Computed values

| Formula | Symmetry | Case | Method | Theoretical electronic band gap [eV] | experiment |
|---|---|---|---|---|---|
| Sr2SeTe | P4/mmm, tetragonal | - | ωB97X | 7.0 | - |
| GaSF | P3m1 | - | r2SCAN+D3(BJ) | 3.8 | - |
| KLi2BN2 | I4/mmm, tetragonal | - | DFT-PBEsol | 3.2 | - |
| sodium aluminum iodide | I-4, tetragonal | - | DFT (LDA) | 3.6 | - |
| Nb2VMn3 | P4/mmm, tetragonal | +2% biaxial strain parallel to (110) | DFT-PBEsol | 0.0 | - |
| Pb3MgS4 | R-3m, rhombohedral | - | BEEF-vdW | 0.6 | - |
| CoNi2Ga | P4/mmm | - | WC | 0.0 | - |
| CaAuInGa | C2/m | at 4.5 GPa | HSE12 | 0.0 | - |
| Zn3Hg2Te5 | R3m | on the lattice of Cd3Hg2Te5 | DFT (r2SCAN) | 0.1 | - |
| theta-aluminum(III) oxide | - | - | revTPSS | 4.8 | band gap 7.4 eV (θ) |
| Ti4ZnInC2 | P-6m2, hexagonal | - | DFT (r2SCAN) | 0.0 | - |
| TaNb2N3 | Amm2, orthorhombic | - | DFT (r2SCAN) | 0.0 | - |
| germanium(IV) oxide | Ama2, orthorhombic | - | mBJ | 6.4 | GeO2 (rutile, P42/mnm): optical gap 5.35 eV (direct-allowed transition) |
| Ba2AuO2Cl | R-3m, rhombohedral | - | HISS | 4.0 | - |
| Ta2MoSe4Te2 | P3m1, trigonal | uniaxial strain ε = -2.4% along [11-20] | HISS | 0.0 | - |
| SnGe5N8 | F-43m, cubic | +1.6% biaxial strain parallel to (001) | hybrid DFT (HSE06) | 2.8 | - |
| ScIr2Ga | Fm-3m | -1% biaxial strain in the (110) plane | hybrid DFT (HSE06) | 0.0 | - |
| Al2NP | Pmn21, orthorhombic | +2% biaxial strain parallel to (001) | r2SCANh | 1.2 | - |
| TiPtS3Se | P3m1, trigonal | -1.6% biaxial strain parallel to (0001) | DFT (LDA) | 0.0 | - |
| Sn3S2Se4 | P-3m1, trigonal | +3% biaxial strain parallel to (0001) | HSE06+D3 | 1.6 | - |
| Li4SSe | R-3m, rhombohedral | - | ωB97X | 8.5 | - |
| CaAg2GaGe | I4mm | on the lattice of SrAg2GaGe | DFT-PBEsol | 0.0 | - |
| In3AlAs4 | P-4m2 | - | B1WC | 0.9 | - |
| TaSe2H | R3m, rhombohedral | - | r2SCAN+D3(BJ) | 1.9 | - |
| CsRbK2Au2P2 | Pm, monoclinic | - | DFT (r2SCAN) | 1.1 | - |
| HgHfCl6 | R-3, rhombohedral | - | hybrid DFT (HSE06) | 3.4 | - |
| Ca4Cd2SbAsBi2 | Cm | - | GW (G₀W₀@r2SCAN) | 1.0 | - |
| Fe5Si | Cmmm, orthorhombic | - | hybrid DFT (HSE06) | 0.0 | - |
| TiW3CN3 | P-6m2, hexagonal | - | DFT-PBEsol | 0.0 | - |
| InAl3P3As | Pmm2, orthorhombic | - | hybrid DFT (HSE06) | 2.1 | - |
| Rb2HgGeSe4 | I-4, tetragonal | - | hybrid DFT (HSE06) | 1.9 | - |
| V2Pd | P4/nmm, tetragonal | at 6 gigapascals | hybrid DFT (HSE06) | 0.0 | - |